Calculated properties

formula  system  functional  remark  result
clean Si(001)-2×1, strained by −3.0% in its plane  neutral C atom on Si's site, 2.22 nm² cell  RPBE//r²SCAN+rVV10  r2SCAN+rVV10 missed its lab check  segregation energy from the ninth atomic layer to the top atomic layer (negative if favourable) -0.40 eV; segregation energy from the ninth atomic layer to the second atomic layer (negative if favourable) -0.18 eV; segregation energy from the ninth atomic layer to the third atomic layer (between the dimer rows) (negative if favourable) 0.26 eV; segregation energy from the ninth atomic layer to the fourth atomic layer (between the dimer rows) (negative if favourable) 0.22 eV; segregation energy from the ninth atomic layer to the fourth atomic layer (under a dimer row) (negative if favourable) -0.58 eV; segregation energy from the ninth atomic layer to the sixth atomic layer (negative if favourable) -0.07 eV
clean Si(001)-2×1 at an in-plane strain of +3.0%  neutral Ge atom on Si's site, surface supercell of 2.51 nm²  rev-vdW-DF2//r²SCAN+rVV10  r2SCAN+rVV10 missed its lab check  layer-9-to-top-layer segregation energy, negative values favour segregation -0.38 eV; energy of the atom in the second layer relative to the ninth layer -0.05 eV; ΔE_seg (L9 → L3, trough site between dimer rows), <0 favourable -0.07 eV; segregation energy from layer 9 to layer 3 (beneath a dimer row), negative if favorable 0.03 eV; E(layer 4, between dimer rows) − E(layer 9) -0.05 eV; segregation energy from the ninth to the fourth atomic layer (under a dimer row), negative if favourable 0.02 eV
clean Si(001)-2×1, calculated in a cell of four dimers  neutral Sb atom on Si's site, 1.18 nm² cell  HSE06-D3(BJ)//r²SCAN+rVV10  r2SCAN+rVV10 missed its lab check  layer-9-to-top-layer segregation energy, negative values favour segregation -1.66 eV; energy of the atom in the second layer relative to the ninth layer -0.57 eV; ΔE_seg (L9 → L3, trough site between dimer rows), <0 favourable -0.50 eV; segregation energy from layer 9 to layer 3 (beneath a dimer row), negative if favorable -0.24 eV; E(layer 4, between dimer rows) − E(layer 9) -0.47 eV; segregation energy from the ninth to the fourth atomic layer (under a dimer row), negative if favourable -0.36 eV